{"compound": "second intermediate in the aqueous cleavage of the Si-As bond of SiH2(OH)-AsH2 (a cluster model of arsenic-doped silicon) by OH⁻ with N(CH3)4⁺", "system": "3 further explicit waters, etchant at 1 mol/L, its parts already together, associative path; at this point: with the bond broken and a new group on the center", "method": "B3LYP-D4/C-PCM", "Si–As distance to the leaving group [Å]": 4.218}